First-principles data

Q: What does PBEsol give for FeRuAl6 (Pmn21)?
A: The formation energy per atom is -0.4 eV per atom.